DFT results

Task: estimate the HSE06 hybrid DFT result for Fe on a lattice site in diamond cubic Si (charge 0, spin 2, about Cs symmetry, nucleus: Si with 3 Si at 2.34 to 2.35 Å and 1 Fe at 2.39 Å, 2.39 Å from the atom with the most spin) (remark: the isotropic part lacks core polarization).
Answer: principal ²⁹Si hyperfine value (smallest in size) -7.68 MHz, principal ²⁹Si hyperfine value (middle in size) -8.24 MHz and principal ²⁹Si hyperfine value (largest in size) -19.6 MHz

Task: estimate the HSE06 hybrid DFT result for a carbon–silicon divacancy in 3C-CSi (3C polytype, charge +1, spin 3/2, about C3v symmetry, nucleus: Si with 3 C at 1.86 to 1.87 Å, 3.78 Å from the atom with the most spin, mean of 3 alike) (remark: a state with opposed spins is lower; not HSE06's ground state; the isotropic part lacks core polarization).
Answer: principal ²⁹Si hyperfine value (smallest in size) -0.83 MHz, principal ²⁹Si hyperfine value (middle in size) -1.03 MHz and principal ²⁹Si hyperfine value (largest in size) -1.91 MHz